Simulation summary

PET-OMAD-S (machine-learned potential) predicts that tetragonal ordered Si0.5Sn0.5 (I-4, No. 82) has a bulk elastic modulus of 58 GPa.